{"formula": "Mg3ZnCd2Te6", "sg": "P31m", "xc": "TPSS", "remark": "doubtful: it includes the strain energy of another functional's geometry", "energy of mixing ΔE_mix (reference states: MgZnTe2 and MgCdTe2, both in space group P3m1) [meV/atom]": -3.377}